Simulation summary

K2(H6TeO6)(SeO4) (C2/c) / DFT (r2SCAN) / average Bader volume of K: 20.7 Å^3 / average Bader volume of H: 1.6 Å^3 / average Bader volume of Te: 8.4 Å^3 / average Bader volume of Se: 8.6 Å^3 / average Bader volume of O: 17.5 Å^3
Rb2AgCu2F7 (I4/mmm) / r²SCAN+U / average Bader volume of Rb: 24.4 Å^3 / average Bader volume of Ag: 18.8 Å^3 / average Bader volume of Cu: 8.4 Å^3 / average Bader volume of F: 13.3 Å^3
AgTa2S4 (P-3m1) / r²SCAN+rVV10 / average Bader volume of Ag: 17.5 Å^3 / average Bader volume of Ta: 13.0 Å^3 / average Bader volume of S: 20.9 Å^3
CoGe13Si17P (Pm) / DFT (r2SCAN) / average Bader volume of Co: 15.8 Å^3 / average Bader volume of Ge: 22.6 Å^3 / average Bader volume of Si: 19.5 Å^3 / average Bader volume of P: 22.0 Å^3
Ca2OsH6 (Fm-3m) / DFT (r2SCAN) / average Bader volume of Ca: 13.0 Å^3 / average Bader volume of Os: 19.0 Å^3 / average Bader volume of H: 8.1 Å^3
ScMgIn6 (P4/mmm) / DFT (r2SCAN) / average Bader volume of Sc: 13.7 Å^3 / average Bader volume of Mg: 7.8 Å^3 / average Bader volume of In: 27.6 Å^3
SrCrF6 (C2/m) / r²SCAN+U / average Bader volume of Sr: 16.4 Å^3 / average Bader volume of Cr: 6.3 Å^3 / average Bader volume of F: 12.9 Å^3
CoRuIr2O8 (Cmmm) / r²SCAN+U / average Bader volume of Co: 8.4 Å^3 / average Bader volume of Ru: 10.3 Å^3 / average Bader volume of Ir: 11.5 Å^3 / average Bader volume of O: 10.5 Å^3
CsRb3Na2I6 (C2/m) / r²SCAN+rVV10 / average Bader volume of Cs: 38.9 Å^3 / average Bader volume of Rb: 30.7 Å^3 / average Bader volume of Na: 11.5 Å^3 / average Bader volume of I: 62.4 Å^3
Y6Pd5Au (Immm) / DFT (r2SCAN) / average Bader volume of Y: 15.5 Å^3 / average Bader volume of Pd: 27.5 Å^3 / average Bader volume of Au: 29.6 Å^3
Nb4SnC2As (P-6m2) / DFT (r2SCAN) / average Bader volume of Nb: 13.2 Å^3 / average Bader volume of Sn: 24.7 Å^3 / average Bader volume of C: 11.8 Å^3 / average Bader volume of As: 20.0 Å^3
NiCoCrO4 (P4122) / r²SCAN+U / average Bader volume of Ni: 8.2 Å^3 / average Bader volume of Co: 9.8 Å^3 / average Bader volume of Cr: 7.3 Å^3 / average Bader volume of O: 11.3 Å^3
AlPSe4 (P-42c) / r²SCAN+rVV10 / average Bader volume of Al: 6.2 Å^3 / average Bader volume of P: 15.1 Å^3 / average Bader volume of Se: 36.0 Å^3
Sr2LaIrO6 (R-3) / DFT (r2SCAN) / average Bader volume of Sr: 17.2 Å^3 / average Bader volume of La: 18.0 Å^3 / average Bader volume of Ir: 11.2 Å^3 / average Bader volume of O: 14.1 Å^3
K2AuOH (P21/m) / DFT (r2SCAN) / average Bader volume of K: 21.6 Å^3 / average Bader volume of Au: 48.3 Å^3 / average Bader volume of O: 20.6 Å^3 / average Bader volume of H: 3.5 Å^3
K3YPu2S6 (C2/m) / r²SCAN+rVV10 / average Bader volume of K: 20.9 Å^3 / average Bader volume of Y: 14.7 Å^3 / average Bader volume of Pu: 20.7 Å^3 / average Bader volume of S: 33.0 Å^3
CH6Br3CaN3 (Pnma) / r²SCAN+rVV10 / average Bader volume of Ca: 13.5 Å^3 / average Bader volume of C: 4.5 Å^3 / average Bader volume of N: 17.9 Å^3 / average Bader volume of H: 3.4 Å^3 / average Bader volume of Br: 42.4 Å^3
CaYCuGa (F-43m) / DFT (r2SCAN) / average Bader volume of Ca: 13.8 Å^3 / average Bader volume of Y: 17.8 Å^3 / average Bader volume of Cu: 26.0 Å^3 / average Bader volume of Ga: 31.5 Å^3
LaSc2Pd9 (P4/mmm) / DFT (r2SCAN) / average Bader volume of La: 17.8 Å^3 / average Bader volume of Sc: 10.0 Å^3 / average Bader volume of Pd: 18.0 Å^3
Y3GeS6 (Cmc21) / DFT (r2SCAN) / average Bader volume of Y: 14.8 Å^3 / average Bader volume of Ge: 16.8 Å^3 / average Bader volume of S: 28.6 Å^3
Y2Fe4RhB4 (Fmmm) / DFT (r2SCAN) / average Bader volume of Y: 14.2 Å^3 / average Bader volume of Fe: 11.8 Å^3 / average Bader volume of Rh: 18.1 Å^3 / average Bader volume of B: 10.0 Å^3
Ta4CrSi3 (I4/mcm) / DFT (r2SCAN) / average Bader volume of Ta: 14.8 Å^3 / average Bader volume of Cr: 11.7 Å^3 / average Bader volume of Si: 16.6 Å^3
LaMgIn5 (P4/mmm) / DFT (r2SCAN) / average Bader volume of La: 24.0 Å^3 / average Bader volume of Mg: 6.8 Å^3 / average Bader volume of In: 31.6 Å^3
Co25Ni4 (I-43m) / DFT (r2SCAN) / average Bader volume of Co: 10.8 Å^3 / average Bader volume of Ni: 11.3 Å^3
Ba5AlIr2O11 (Pnma) / DFT (r2SCAN) / average Bader volume of Ba: 23.4 Å^3 / average Bader volume of Al: 3.4 Å^3 / average Bader volume of Ir: 11.3 Å^3 / average Bader volume of O: 14.3 Å^3
Cu2MnSe4 (Imma) / DFT (r2SCAN) / average Bader volume of Cu: 13.3 Å^3 / average Bader volume of Mn: 10.3 Å^3 / average Bader volume of Se: 25.4 Å^3
Y2ThRu3 (P-3m1) / DFT (r2SCAN) / average Bader volume of Y: 14.3 Å^3 / average Bader volume of Th: 21.2 Å^3 / average Bader volume of Ru: 24.1 Å^3
Sr3AgIn (Cmcm) / DFT (r2SCAN) / average Bader volume of Sr: 27.7 Å^3 / average Bader volume of Ag: 45.2 Å^3 / average Bader volume of In: 54.1 Å^3
CaNi6Ga4 (P-6m2) / DFT (r2SCAN) / average Bader volume of Ca: 12.7 Å^3 / average Bader volume of Ni: 13.5 Å^3 / average Bader volume of Ga: 13.9 Å^3
CsK2O (P-1) / r²SCAN+rVV10 / average Bader volume of Cs: 56.1 Å^3 / average Bader volume of K: 34.9 Å^3 / average Bader volume of O: 22.4 Å^3
BiAtBr4 (C2/c) / r²SCAN+rVV10 / average Bader volume of Bi: 22.0 Å^3 / average Bader volume of At: 46.7 Å^3 / average Bader volume of Br: 37.1 Å^3
RbK2RhCl6 (Pmmn) / r²SCAN+rVV10 / average Bader volume of Rb: 27.4 Å^3 / average Bader volume of K: 21.6 Å^3 / average Bader volume of Rh: 13.1 Å^3 / average Bader volume of Cl: 30.7 Å^3